First-principles data

DFT-r2SCAN predicts that NbMo3CN3 [P3m1] has a volume of 10.3 Å³/atom. r²SCAN+rVV10 predicts that CaScP [P4/nmm] has a volume of 21.8 Å³/atom. MACE-MPA-0 (machine-learned potential) gives AgCuZn4 [P4/mmm] (remark: doubtful: the cell is unstable against strain in DFT) an elastic constant C11 of 46.78 GPa, an elastic constant C12 of 73.55 GPa, an elastic constant C13 of 61.54 GPa, an elastic constant C33 of 86.26 GPa and an elastic constant C44 of 31.44 GPa. r²SCAN+SOC predicts that Pt2Cu5Ni [I4/mmm] (+2% biaxial strain in (100), no Poisson relaxation) (remark: doubtful: the average over energy may be far from the value at the Fermi level itself, and can even change the other way) has a density of states within about 0.2 eV of the Fermi level of 0.712 states/eV per atom.